Calculated properties

Compound; System; Functional; HOMO energy [eV]; LUMO energy (may be a diffuse state) [eV]; Continuum solvation energy [kJ/mol]; Dipole moment (about the center of mass) [D]
aqueous [Bi(OH)2(H2O)4]⁺; roughly octahedral, singlet; ωB97M-V/SMD//B3LYP-D4 with no outer waters; -10.473; 0.639; -343.4; 7.14
aqueous species HfF(OH)5²⁻; octahedral, S = 0; ωB97M-V/SMD//B3LYP-D4 with no outer waters; -9.788; 0.904; -919.3; 5.03